Simulation summary

We ran HISS on a V_O–F complex near the m-HfO2(001)/a-SiO2 interface (2.0 Å into the amorphous SiO2 from interface 1) (remark: one site in one model; a metastable level in HSE06; the passivant doesn't stay bonded at the defect; the same calculation in HSE06 missed its lab check) and found that its defect level (+1/0) measured from the valence band edge of monoclinic HfO2 is 6.33 eV and its defect level (0/-1) measured from the valence band edge of monoclinic HfO2 is 4.86 eV.